Simulation summary

- tetragonal VRu2Si (P4/mmm): HSE06 (remark: doubtful) density of states within about 0.4 eV of the Fermi level 0.301 states/eV per atom, spin polarisation near the Fermi level 87.48 %
- MoSi2-type Ti2Pd (I4/mmm), Bi incorporated on the Ti sublattice, 10% Bi substitution: SCAN+rVV10 density of states within about 0.4 eV of the Fermi level 0.746 states/eV per atom
- tetragonal Nb2MoRu (P4/mmm), neutral Nb-on-Ru antisite, supercell size: 32 atoms: PBEsol density of states within about 0.4 eV of the Fermi level 0.551 states/eV per atom
- orthorhombic Sr3Rh8B6 (Fmmm), neutral Rh vacancy (site 3 of 3), supercell size: 34 atoms: mBEEF density of states within about 0.4 eV of the Fermi level 0.259 states/eV per atom
- TiCo2Ni (P4/mmm), neutral Co-on-Ni antisite, 32-atom cell: PBEsol density of states within about 0.4 eV of the Fermi level 1.020 states/eV per atom, spin polarisation near the Fermi level -43.93 %, net spin moment of the cell 14 μB, largest spin moment on one atom 0.946 μB
- rhombohedral PtCoO2 (R-3m), Cu incorporated on the Pt sublattice, on 1 of 7 sublattice sites: HSE06 (remark: doubtful: the average over energy may be far from the value at the Fermi level itself, and can even change the other way) density of states within about 0.4 eV of the Fermi level 0.050 states/eV per atom
- Zr2VCN2 (P3m1): OFR2 density of states within about 0.4 eV of the Fermi level 0.437 states/eV per atom
- monoclinic Hf4Pt3Au (Pm): AM05 density of states within about 0.4 eV of the Fermi level 0.664 states/eV per atom
- ZrTi3Zn8 (P3m1): PBEsol density of states within about 0.4 eV of the Fermi level 0.716 states/eV per atom, spin polarisation near the Fermi level -12.30 %, largest spin moment on one atom 1.094 μB
- ScMo2Al4 (I4/mmm): r2SCAN density of states within about 0.4 eV of the Fermi level 0.453 states/eV per atom, shear modulus (Hill average) 94.63 GPa, Young's modulus (Hill average) 233.2 GPa, elastic constant C11 255.9 GPa, elastic constant C12 105.7 GPa, elastic constant C13 64.81 GPa
- Ti2Sn (Cmcm), Sb substituting for Sn, 1 in 12: PBEsol density of states within about 0.4 eV of the Fermi level 1.087 states/eV per atom
- tetragonal Mg2PdBi (P4/mmm): MS1 density of states within about 0.4 eV of the Fermi level 0.357 states/eV per atom
- tetragonal Pd2CuSn (P4/mmm), Ga incorporated on the Sn sublattice, on 1 of 8 sublattice sites: r2SCAN+SOC density of states within about 0.4 eV of the Fermi level 0.427 states/eV per atom
- beta′-TiNi2Al, Pb incorporated on the Al sublattice, on 1 of 8 sublattice sites: r2SCAN+rVV10 density of states within about 0.4 eV of the Fermi level 0.716 states/eV per atom
- monoclinic Zr6TiVN2 (Cm): r2SCAN density of states within about 0.4 eV of the Fermi level 0.905 states/eV per atom
- tetragonal ordered Ta0.5Nb2.5Ir (P-4m2), Zr incorporated on the Nb sublattice (site 2 of 2), on 1 of 20 sublattice sites: r2SCAN+SOC density of states within about 0.4 eV of the Fermi level 0.624 states/eV per atom
- cubic ScTaFe4 (F-43m), Nb incorporated on the Ta sublattice, on 1 of 4 sublattice sites: HSE06 density of states within about 0.4 eV of the Fermi level 0.320 states/eV per atom, spin polarisation near the Fermi level 52.57 %, net spin moment of the cell 32.27 μB, largest spin moment on one atom 2.938 μB
- Hf2Bi3Sb3 (Cm): PBEsol density of states within about 0.4 eV of the Fermi level 0.477 states/eV per atom, shear modulus (Hill average) 39.37 GPa, Young's modulus (Hill average) 100.6 GPa, highest zone-centre vibration of the computed cell 158.3 cm⁻¹, energy of mixing from HfBi3 and HfSb3 in the Cmcm structure 9.466 meV/atom, Poisson's ratio (Hill average) 0.277
- tetragonal SrMg2Rh2 (I4/mmm), Ca incorporated on the Mg sublattice, 25% Ca substitution: PBEsol density of states within about 0.4 eV of the Fermi level 0.605 states/eV per atom
- orthorhombic In3AsS2 (Immm): r2SCAN density of states within about 0.4 eV of the Fermi level 0.242 states/eV per atom
- orthorhombic V5Cr (Cmmm), Mn incorporated on the vanadium sublattice (site 2 of 3), 5% Mn substitution: r2SCAN density of states within about 0.4 eV of the Fermi level 1.234 states/eV per atom
- trigonal Ir3Co5Ni2 (P3m1), Au incorporated on the Ir sublattice (next to 9 Ir and 3 Ni), 11.1% Au substitution: PBEsol density of states within about 0.4 eV of the Fermi level 1.206 states/eV per atom, spin polarisation near the Fermi level -28.36 %, net spin moment of the cell 30.04 μB, largest spin moment on one atom 1.747 μB
- orthorhombic Ti3VC3 (Cmcm), neutral C vacancy (site 1 of 2), supercell size: 28 atoms: r2SCAN (remark: doubtful: the average over energy may be far from the value at the Fermi level itself, and can even change the other way) density of states within about 0.4 eV of the Fermi level 0.459 states/eV per atom
- tetragonal TaZnAl2 (P4/mmm), Sn incorporated on the Ta sublattice, on 1 of 8 sublattice sites: PBEsol density of states within about 0.4 eV of the Fermi level 0.411 states/eV per atom
- NiAs-type CoSb, Sn incorporated on the Sb sublattice, on 1 of 16 sublattice sites: r2SCAN density of states within about 0.4 eV of the Fermi level 0.669 states/eV per atom
- tetragonal W3B2 (P4/mbm), neutral W vacancy (6-fold site), supercell size: 30 atoms: r2SCAN+SOC density of states within about 0.4 eV of the Fermi level 0.392 states/eV per atom
- hexagonal Hf4SiN3 (P63/mmc), O incorporated on the N sublattice (site 1 of 2), on 1 of 18 sublattice sites: r2SCAN+SOC (remark: doubtful: the k-mesh, or the interpolation on it, may be too coarse) density of states within about 0.4 eV of the Fermi level 0.358 states/eV per atom
- fcc Au, substitutional Mg atom, on 1 of 27 sublattice sites: r2SCAN density of states within about 0.4 eV of the Fermi level 0.304 states/eV per atom
- Ru3AuAl4 (Pmmm), Si substituting for Al (next to 6 Al and 8 Ru), 1 in 16: r2SCAN-L density of states within about 0.4 eV of the Fermi level 0.211 states/eV per atom
- cubic Li3Tl (Fm-3m), Cd incorporated on the Tl sublattice, on 1 of 8 sublattice sites: r2SCAN+SOC density of states within about 0.4 eV of the Fermi level 0.369 states/eV per atom
- Ca2NbNi3As4 (C222): HSEsol density of states within about 0.4 eV of the Fermi level 0.343 states/eV per atom
- monoclinic Rb4CaCdSn2 (C2/m): WC density of states within about 0.4 eV of the Fermi level 0.445 states/eV per atom